DFT results

Calculations on monoclinic Na₃HoCl₆ [P2₁/c] with mTASK yield a max. atomic spin moment ms of 3.905 μB.
Calculations on the (11-20) surface of MgHfSn2 [R-3m] (8.3 Å film) with MACE-MPA-0 (machine-learned potential) yield a surface formation energy of 0.8 J/m2.
With r²SCAN, we obtain for monoclinic MgLaAu₂Zn₂ [C2/m] a calculated electronic band gap of 0.0 eV.
With HSE06, we obtain for tetragonal YB₂C₂ [I4/mcm] (remark: doubtful: it includes the strain energy of another functional's geometry) a heat of formation of -0.5 eV atom⁻¹.
Calculations on a (010)-oriented monoclinic ZrTi₄Ir surface [C2/m] (9.0 Å film) with PBEsol yield a surface formation energy of 2.0 J/m2.
Calculations on a (100)-oriented orthorhombic Pd₃AuIn surface [Cmcm] (4.6 Å film) with r²SCAN yield a surface formation energy of 1.3 J/m2.
Calculations on tetragonal BaMg₆Sn₂ [P4/mmm] with rev-vdW-DF2 yield a density of states within about 0.4 eV of the Fermi energy of 0.344 states/eV per atom.
With r²SCAN+SOC, we obtain for the (11-20) surface of ScPdGa [P-6m2] (13.1 Å film) a density of states within about 0.2 eV of the Fermi energy of 0.606 states/eV per atom.
Calculations on orthorhombic GeAs₂ [Pbam] with rVV10 yield a cell volume per atom of 25 A^3/atom.
With PBEsol, we obtain for a neutral native lanthanum interstitial (Laᵢ) in trigonal La₆IrTe₂ [P31m] (27-atom cell) a density of states within about 0.4 eV of the Fermi energy of 0.994 states/eV per atom.
With HISS, we obtain for a thin (100)-oriented layer of TiPt₅ (about 10 Å thick) a vacuum work function of 5.1 eV.
With LDA, we obtain for cubic NaTl₂AlF₆ [Fm3̄m] (remark: doubtful: it includes the strain energy of another functional's geometry) a heat of formation of -2.9 eV atom⁻¹.